compound  symmetry  case  method  remark  net magnetic moment μ [Bohr magnetons per atom]  experimental value
intermetallic GdCu2  Imma  ε_biax = +1.5% in the (001) plane  DFT-PBEsol  -  2.4  -
intermetallic Mo2Mn  I4/mmm  at the lattice parameters of Nb2Mn  TPSS  -  0.7  -
yttrium chromium silicide (YCr2Si2)  I4/mmm  -  SCAN  -  0.0  -
VPd6In  P4/mmm  -  rVV10  -  0.1  -
titanium molybdenum rhenium sulfide (TiMoReS6)  P3m1  at the lattice parameters of TiMoReSe6  PBEsol+SOC  doubtful  0.0  -
cesium uranium zirconium telluride (CsUZrTe5)  Pmma  under +1.5% shear between [001] and [010]  PBEsol+SOC  doubtful  0.2  -
wurtz-kesterite Ag2FeSiS4  -  90° spiral magnetic order  DFT-HSE06  -  0.0  -
intermetallic Pd9Ni2Au  P4/mmm  under 9 GPa  mBEEF  -  0.4  -
manganese rhodium chloride (MnRhCl6)  C2  UUD spin structure  LDA+U  -  0.2  -
intermetallic Ru2Pt4CoCu  C222  -  TM  -  0.3  -
barium calcium manganese oxide (BaCaMnO4)  I4mm  +1% axial strain in the [001] direction  DFT-HSE06  -  0.0  -
Sr8Ir4CoPd3  R3m  -  rMGGAC  -  0.1  -
Zr3VCN3  P4/mmm  at the lattice parameters of Zr3HfCN3  DFT-r2SCAN  -  0.3  -
U2N2Te  I4/mmm  +1.8% shear strain between [100] and [001]  DFT-r2SCAN  -  0.8  -
intermetallic FeCo2Ga  Fm-3m  ε_biax = +1.6% in the (001) plane  mBEEF  -  1.3  unstrained FeCo2Ga (Fm-3m): saturation moment per atom 1.29 μB
intermetallic Mo3Al3Co2  Pmm2  -  optPBE-vdW  -  0.0  -
Rb2CoF4  I4/mmm  +2% uniaxial strain along [110]  DFT-PBEsol  -  0.4  -
L12 Ni3Fe  -  -  rMS-RPBEl  -  1.3  saturation moment per atom 1.2 μB (Cu3Au type, 0 K, ordered state)
BaFeRhO6  P312  at 3 GPa  PBEsol+SOC  doubtful  0.1  -
intermetallic ZnNi5  Cmmm  at the lattice parameters of MgNi5  optPBE-vdW  -  0.3  -
CuMg3O4  R-3m  -  PBEsol+U  -  0.1  -
intermetallic CrCu3  Pmmn  ε_biax = +2% in the (001) plane  DFT (LDA)  -  0.0  -
intermetallic MoFe3  Cmcm  -  DFT-PBEsol  -  1.3  -
C16H24I4CuN2  C2  -  HSE06+D3  -  0.0  -